compound	space group	system	functional	remark	result
Si(001)-(2×1) with all other surface sites capped by H	-	reaction SiH3Cl(g) → SiH3* + Cl* (dissociative adsorption) at the two atoms of one dimer (bare Ge and bare Ge), in-plane supercell area 2.36 nm²	ωB97M-V//r2SCAN+rVV10	r2SCAN+rVV10 missed its lab check on barriers	forward reaction barrier from the adsorbed state 0.51 eV; ΔE‡ measured from the infinitely separated reactants -0.02 eV; activation energy of the reverse reaction 1.78 eV; overall kinetic barrier (largest cumulative energy climb between any state and a later one) 0.51 eV
product adduct in the gas-phase ligand-exchange reaction of Al(C2H5)3 with Si2H6 to give AlH(C2H5)2 and CH3CH2SiH2SiH3	-	in the singlet electronic state	ωB97M-V//ωB97X-D3(BJ)	not checked against measurements	ΔH(298 K) relative to separated reactants -33.3 kJ/mol
a-SiO2 with a surface OH coverage of 4.1 per nm²	-	tricarbonyl(1,3-cyclohexadiene)ruthenium adsorbed on a full inhibitor layer of butylphosphonic acid (bound by BuPO3H2 + OH* → PC4H10O3* + H2O; 3.4 per nm²), less one molecule per cell,, in-plane cell area 1.45 nm²	r2SCAN+rVV10	not checked against measurements; one patch of a glass that a learned potential made; the slab has a lower form	non-dissociative adsorption energy (negative if bound) -0.84 eV
amorphous InGaZnO4	-	In atom (bonded to 5 O and 1 H; to 6 O without the defect; 1.98 Å from the defect) at an O vacancy holding two H (charge 0; as two H on metals; the missing O was bonded to 2 In and 1 Zn; nearest metals In at 2.0 Å, In at 2.4 Å, Zn at 3.2 Å, Ga at 3.3 Å and Ga at 3.6 Å)	LAK on r2SCAN geometries	such values missed their lab check, which had only other elements; a learned potential made the glass	quadrupole coupling constant C_Q of ¹¹⁵In 217 MHz
anatase titanium dioxide	-	oxygen–titanium divacancy (VO–VTi), charge -2, atom: Ti with 5 O at 1.78 to 1.95 Å, 2.2 Å from the defect	HSE06 ΔSCF on r2SCAN geometries	such values missed their lab check, which had only other elements; HSE06 may give another structure	ΔE_B(Ti 2p) relative to the perfect crystal -0.61 eV
silicon	-	arsenic interstitial (As_i), total spin moment of 0 μB in the +3 charge state and 1 μB in the +2 charge state	r2SCAN	the same atoms are lower as another defect; it has rearranged away from the named sites; one charge is never the lowest (negative U); the carrier changes its orbital on the way; one vibration describes it poorly; from an extrapolated curve; such barriers missed their lab check, and real ones can be far lower	classical hole capture barrier at charge +2 from the configuration coordinate diagram 0.11 eV
clean Si(001)-2×1, with its top layer of Sb	-	reaction In (adatom) + Sb (top layer) → In (top layer) + Sb (adatom) (an adatom's exchange into the top layer), 2.36 nm² cell	r2SCAN+rVV10	not checked against measurements; its electronic state is in doubt	ΔE‡ 1.14 eV; reverse barrier from an intermediate 0.51 eV
tetragonal (P42/nmc) HfO2 with Al on 6.25% of the cation sites and Nb on 6.25% of the cation sites	-	stress-free, one quasi-random Hf28Al2Nb2O64 cell	HSE06 on r2SCAN+rVV10 geometries	not checked against measurements; the tetragonal cell is distorted, and is tetragonal only on average	theoretical E_gap (counting any defect levels) 4.74 eV
clean Cu(111) surface	-	reaction aniline → NHPh* + H* (by N-H scission), in-plane cell area 0.88 nm²	r2SCAN+rVV10	not checked against measurements	adsorbed-product state energy with respect to the isolated reactants (with annealing of the surface) -0.79 eV
β-silicon carbide	-	substitutional titanium impurity at the carbon site (TiC), q = +2, Ti relaxed into a vacancy–Ti_i-like complex, phonon–electron scattering omitted, n_def = 1 × 10^20 cm^-3	r2SCAN + T-matrix and Boltzmann transport	this method missed its lab check on dopants that give free carriers; the defect's scattering is probably a little low; may not be converged in the phonon mesh	lattice thermal conductivity reduction at 300 K 62 %; Δ(1/κ) at 300 K 3.2 m K/kW
clean W(100) surface	-	one impact of a neutral 15 eV He atom, 0° off-normal, 0 K slab, initial line of flight 0.53 Å from W in the top layer and 1.73 Å from W at z = 1.5 Å, depth z positive into the slab from the outermost host atom	r2SCAN molecular dynamics	one trajectory, not a mean	potential energy change ΔV at 14.3 fs along the trajectory 1.66 eV; potential energy change ΔV at 16.9 fs along the trajectory 1.01 eV; potential energy change ΔV at 22 fs along the trajectory 0.38 eV; potential energy change ΔV at 24.5 fs along the trajectory 0.24 eV; potential energy change ΔV at 27 fs along the trajectory 0.19 eV; potential energy change ΔV at 32 fs along the trajectory 0.23 eV
AuTe2I	Pmma	r2SCAN structure, axes b < c < a	PBEsol + Boltzmann transport with a constant mean free path	the same calculation in r2SCAN missed its lab check; without dispersion, so weakly bound layers or chains may lie too far apart; its Fermi surface is small, so slight doping could change this greatly; so anisotropic that a polycrystal's value can lie far from the mean	apparent charge-carrier density from the modulus of the mean Hall constant at 295 K 0.0696 ×10²² cm⁻³; Hall mobility at 295 K divided by the mean free path in nm 5.25 cm²/Vs